Computed values

## Co_6 cluster on α-cristobalite SiO$_2$(101) (4.9 NH$_2$/nm²), putative global minimum, unreacted with the surface
r²SCAN+rVV10 results
remark: this method missed its lab check; may include a change of the surface itself; rests on an intact structure that is metastable against reacting with the surface; the surface is metastable, as it has a lower form
energy to split into adsorbed clusters of 4 and 2 atoms: 3.08 eV

## 6-atom Rh cluster on the bare α-MoO$_3$(010) surface, putative global minimum, unreacted with the surface
r²SCAN+rVV10 results
remark: this method missed its lab check; includes a change of depth between the clusters
energy to split into adsorbed clusters of 4 and 2 atoms: 0.34 eV

## Ti_6 cluster supported on a MoTe$_2$ monolayer, putative global minimum, unreacted with the surface
rev-vdW-DF2 results
remark: the same calculation in r2SCAN+rVV10 missed its lab check; rests on an intact structure that is metastable against reacting with the surface
energy to split into adsorbed clusters of 4 and 2 atoms: 3.47 eV